With r2SCAN meta-GGA, we obtain for a BaSi/AlN (10-10) Schottky junction an interface energy of 1.72 J/m².
With r2SCAN meta-GGA, we obtain for Rh2Ge on ZnS(001) an interface energy of 1.22 J/m².
With r2SCAN meta-GGA, we obtain for a Nb5Si3/AlGaSb2 (001) Schottky junction an interface energy of 0.82 J/m².
Calculations on a TaNi3/GaN (000-1) Schottky junction with r2SCAN meta-GGA yield an interface energy of 2.57 J/m².
With r2SCAN meta-GGA, we obtain for AuGa2 on diamond(111) an interface energy of 3.29 J/m².
With r2SCAN meta-GGA, we obtain for a Ho/3C-SiC (001) Schottky junction an interface energy of 0.80 J/m².
Calculations on a TaCr2/InP (001) Schottky junction with r2SCAN meta-GGA yield an interface energy of 0.59 J/m².
With r2SCAN meta-GGA, we obtain for a NiSi/Si (110) Schottky junction, with Ge segregation an interface energy of 1.31 J/m².
Calculations on an Y5Si3/6H-SiC (0001) Schottky junction with r2SCAN meta-GGA yield an interface energy of 1.51 J/m².
With r2SCAN meta-GGA, we obtain for OsB2 on GaN(10-10) an interface energy of 1.68 J/m².
Calculations on W2B on GaN(0001) with r2SCAN meta-GGA yield an interface energy of 2.39 J/m².
With r2SCAN meta-GGA, we obtain for a Be/Ga2AsSb (001) Schottky junction an interface energy of 1.43 J/m².
Calculations on a PdGe/CdTe (001) Schottky junction with r2SCAN meta-GGA yield an interface energy of 0.60 J/m².
Calculations on an Os/Cd2SeTe (110) Schottky junction with r2SCAN meta-GGA yield an interface energy of 2.48 J/m².
Calculations on a NbNi3/AlGaAs2 (110) Schottky junction with r2SCAN meta-GGA yield an interface energy of 1.13 J/m².
With r2SCAN meta-GGA, we obtain for an Y3Si5/c-BN (110) Schottky junction an interface energy of 1.85 J/m².
Calculations on a Nb/AlN (000-1) Schottky junction with r2SCAN meta-GGA yield an interface energy of 1.93 J/m².
With r2SCAN meta-GGA, we obtain for a TaSi2/Si (110) Schottky junction, with Te segregation an interface energy of 1.64 J/m².
Calculations on ScGa on GaAs(001) with r2SCAN meta-GGA yield an interface energy of -0.43 J/m².
Calculations on Na on Si(110) with r2SCAN meta-GGA yield an interface energy of 0.45 J/m².
With r2SCAN meta-GGA, we obtain for a HfPt3/AlP (001) Schottky junction an interface energy of 0.95 J/m².
With r2SCAN meta-GGA, we obtain for a MoNi4/β-Ga2O3 (001) Schottky junction an interface energy of 2.21 J/m².
Calculations on a ScPt/4H-SiC (000-1) Schottky junction with r2SCAN meta-GGA yield an interface energy of 1.52 J/m².
Calculations on Ni2Ge on CdZnTe2(001) with r2SCAN meta-GGA yield an interface energy of 1.10 J/m².
Calculations on a RhO2/AlGaSb2 (110) Schottky junction with r2SCAN meta-GGA yield an interface energy of -4.95 J/m².
With r2SCAN meta-GGA, we obtain for a LaC2/Si (001) Schottky junction an interface energy of -0.01 J/m².
Calculations on a V/6H-SiC (000-1) Schottky junction with r2SCAN meta-GGA yield an interface energy of 0.70 J/m².
Calculations on an Ag/InAlP2 (110) Schottky junction with r2SCAN meta-GGA yield an interface energy of 0.81 J/m².
With r2SCAN meta-GGA, we obtain for a NiBi2/CdSe (0001) Schottky junction an interface energy of 0.47 J/m².
With r2SCAN meta-GGA, we obtain for a TiAl/BeTe (001) Schottky junction an interface energy of 0.72 J/m².
With r2SCAN meta-GGA, we obtain for CaGe on GaAs(001) an interface energy of -0.36 J/m².
With r2SCAN meta-GGA, we obtain for a GdSi/InGaP2 (001) Schottky junction an interface energy of -0.62 J/m².